First-principles data

| compound | symmetry | functional | remark | result |
|---|---|---|---|---|
| Na3Ba2EuBiSb2 | Amm2 | r2SCAN+rVV10 | - | magnetic moment 0.8 Bohr magnetons per atom |
| C16H6O10V2 | I4122 | r2SCAN+rVV10 | - | V 3d electron count per atom (filled states) 3.0; occupied V 3d band center relative to the valence band maximum -3.85 eV; H 1s electron count per atom (filled states) 0.6; occupied H 1s band center relative to the valence band maximum -6.40 eV; C 2p electron count per atom (filled states) 2.4; occupied C 2p band center relative to the valence band maximum -5.74 eV |
| La3Al2 | P4/mbm, #127 | DFT (r2SCAN) | - | resistivity × MFP, worst axis 34.1 ×10⁻¹⁶ Ω m² |
| C19H17NO3 | P-1, #2 | r2SCAN+rVV10 | - | effective mass of holes at 8° to the a-axis 4.9 m₀; hole effective mass mh* at 20° from [001] 8.0 m₀; mh* (21° from b*) 21 m₀ |
| Rh3SnBi2 | Cmcm | DFT (r2SCAN) | - | Rh 4d electron count per atom (filled states) 8.5; EF-referenced center of mass of the occupied Rh 4d partial DOS -2.44 eV; Sn 5s electron count per atom (filled states) 1.4; EF-referenced center of mass of the occupied Sn 5s partial DOS -7.83 eV; Sn 5p electron count per atom (filled states) 2.4; EF-referenced center of mass of the occupied Sn 5p partial DOS -3.34 eV |
| Tl3Mg2ZnF9 | P-3m1, #164 | DFT (r2SCAN) | - | CBM effective mass 0.48 m₀ |
| Ba2BiUSe6 | P21/c, #14 | r2SCAN+rVV10 | - | modulus of the U atomic spin moment with SO coupling 1.22 Bohr magnetons |
| K2HgTeSe | P21/m, #11 | r2SCAN+rVV10 | - | electric field gradient Vzz at Te 29.6 ×10²¹ V/m²; asymmetry parameter of the electric field gradient at Te 0.81; electric field gradient Vzz at Se 34.6 ×10²¹ V/m²; asymmetry parameter of the electric field gradient at Se 0.24 |
| Ba7Ta3O15 | P1 | r2SCAN shifted to the HSE06 gap | - | refractive index in the long-wavelength limit 2.00; high-frequency relative permittivity 3.98; index of refraction at 589 nm 2.16; long-wavelength refractive-index anisotropy 0.062; 589 nm birefringence 0.175; energy at which direct absorption first reaches 1 per micrometre 2.13 eV |
| FeCoRhPt | I-4m2, #119 | DFT (r2SCAN) | - | unscreened free-carrier plasma energy ħω_p 6.24 eV; minimum unscreened ħω_p over polarizations 6.09 eV; lowest bulk plasmon energy 23.67 eV; LSPR quality factor −ε′/ε″ (λ = 633 nm) 0.06; percentage of solar radiation absorbed by an opaque slab 34 %; T_lum (film thickness 10 nm) 14 % |
| FeGeSe | P21/c, #14 | DFT (r2SCAN) | - | elastic constant C11 225 GPa; elastic constant C12 35.9 GPa; elastic constant C13 84.2 GPa; elastic constant C22 299 GPa; elastic constant C23 65.1 GPa; elastic constant C33 271 GPa |
| La2YCu | P4mm | DFT (r2SCAN) | - | bulk modulus B0 39 GPa |
| LaTe | P63/mmc | r2SCAN+rVV10 | - | average Bader volume of La 27.0 Å³; average Bader volume of Te 40.8 Å³ |
| ZrIr6Al5 | Cmmm, #65 | DFT (r2SCAN) | - | shear modulus of elasticity 109 GPa; modulus of elasticity 284 GPa; Poisson's ratio 0.30; density 13.4 g cm⁻³; K 238 GPa; universal anisotropy index A^U 0.51 |
| LuPSe4 | P-1, #2 | r2SCAN+rVV10 shifted to the HSE06 gap | - | refractive index in the long-wavelength limit 2.56; high-frequency relative permittivity 6.55; index of refraction at 589 nm 2.79; long-wavelength refractive-index anisotropy 0.236; 589 nm birefringence 0.310; energy at which direct absorption first reaches 1 per micrometre 2.38 eV |
| Rb4PaNp3S8 | R-3m, #166 | r2SCAN+rVV10 | - | Np 5f electron count per atom (filled states) 4.2; EF-referenced center of mass of the occupied Np 5f partial DOS -1.27 eV; S 3p electron count per atom (filled states) 4.7; EF-referenced center of mass of the occupied S 3p partial DOS -4.01 eV |
| Rb3KNa2Bi2 | P3m1, #156 | r2SCAN+rVV10 shifted to the HSE06 gap | - | refractive index in the long-wavelength limit 2.83; high-frequency relative permittivity 8.03; index of refraction at 589 nm 3.22; long-wavelength refractive-index anisotropy 0.191; 589 nm birefringence 0.028; energy at which direct absorption first reaches 1 per micrometre 0.61 eV |
| V2Pd9Sn | P4/mmm, #123 | DFT (r2SCAN) | - | Sn 5p electron count per atom (filled states) 2.4; EF-referenced center of mass of the occupied Sn 5p partial DOS -4.43 eV |
| Ca2Ir2Ge2B | C2/m, #12 | DFT (r2SCAN) | - | shear modulus of elasticity 49.3 GPa; modulus of elasticity 125 GPa; Poisson's ratio 0.27; density 7.92 g cm⁻³; K 88.1 GPa; universal anisotropy index A^U 0.70 |
| ScWB4 | Immm, #71 | DFT (r2SCAN) | - | shear modulus of elasticity 231 GPa; modulus of elasticity 540 GPa; Poisson's ratio 0.17; density 8.31 g cm⁻³; K 268 GPa; universal anisotropy index A^U 0.22 |
| C7H4NO4Rh | P21/c, #14 | r2SCAN+rVV10 | - | volume per atom 11 A^3/atom |
| Al2SiO5 | Pm, #6 | DFT (r2SCAN) | - | energy separation between the two highest valence bands 0.09 eV |
| Y12Ni5Al | Immm, #71 | DFT (r2SCAN) | - | elastic constant C11 97.3 GPa; elastic constant C12 33.4 GPa; elastic constant C13 42.6 GPa; elastic constant C22 96.9 GPa; elastic constant C23 36.8 GPa; elastic constant C33 106 GPa |
| Ba2BiTe4 | C2/m, #12 | r2SCAN+rVV10 | elastically unstable | elastic constant C46 7.2 GPa |
| K2InPuO6 | Fm-3m, #225 | r2SCAN shifted to the HSE06 gap | - | refractive index in the long-wavelength limit 2.24; high-frequency relative permittivity 5.00; index of refraction at 589 nm 2.43; Abbe number Vd 5.9; energy at which direct absorption first reaches 1 per micrometre 2.87 eV; theoretical excess of the optical onset over the energy gap 0.10 eV |
| CaSc2Ga6 | P6/mmm, #191 | DFT (r2SCAN) | - | plasma energy ħω_p 4.80 eV; root mean square (RMS) electron velocity on the Fermi surface 6.44 ×10⁵ m/s; ρ0λ product 14.1 ×10⁻¹⁶ Ω m²; ħω_p,min 4.22 eV; highest plasma frequency ωp in any direction 5.78 eV; ρλ product along the best axis 10.1 ×10⁻¹⁶ Ω m² |
| YPtSi | P-6m2, #187 | DFT (r2SCAN) | - | average Bader volume of Y 14.8 Å³; average Bader volume of Pt 27.9 Å³; average Bader volume of Si 17.1 Å³ |
| SrAgScSe3 | Pnma | DFT (r2SCAN) | - | formation enthalpy -1.6 eV atom⁻¹ |
| Sc3NbSn2C2 | P3m1, #156 | DFT (r2SCAN) | - | Im ε_inter at ħω = 3 eV 11; Im ε_inter at ħω = 5 eV 8.8 |
| Sr4NiSb3O12 | Im-3m, #229 | r2SCAN+U | - | Ni 3d electron count per atom (filled states) 8.2; EF-referenced center of mass of the occupied Ni 3d partial DOS -5.15 eV; Sb 5s electron count per atom (filled states) 0.8; EF-referenced center of mass of the occupied Sb 5s partial DOS -10.02 eV; Sb 5p electron count per atom (filled states) 1.1; EF-referenced center of mass of the occupied Sb 5p partial DOS -8.07 eV |
| Ba2FeWO6 | R-3m, #166 | r2SCAN+U | - | Ba 5p electron count per atom (filled states) 5.9; occupied Ba 5p band center relative to the valence band maximum -12.20 eV; Fe 3d electron count per atom (filled states) 6.1; occupied Fe 3d band center relative to the valence band maximum -3.93 eV; W 5d electron count per atom (filled states) 3.0; occupied W 5d band center relative to the valence band maximum -5.63 eV |
| TaAl2 | Pnma | DFT (r2SCAN) | - | elastic constant C44 108 GPa; elastic constant C55 85.7 GPa; elastic constant C66 125 GPa |